| compound | system | method | remark | bond length Si-Si [Å] | shortest bond length Si-Ge [Å] | longest bond length Si-Ge [Å] | bond length Si-C (to the adsorbate) [Å] |
|---|---|---|---|---|---|---|---|
| (100)-oriented Si0.5Ge0.5 in the 2×1 dimer reconstruction with one chemisorbed Cl at every dimer atom | surface Si atom (bonded to Si and 2 Ge, and to C of the adsorbate; 2.0 Å below the adsorbate-free surface's top heavy atom) beside reacted AlMe2Cl (split into CH3AlCl2 (with Cl from the slab, on Cl) and CH3 (on Si)), adsorbed at an areal density of 0.82/nm² | r²SCAN+rVV10 | one random arrangement of the alloy; other products may be lower | 2.37 | 2.41 | 2.45 | 1.86 |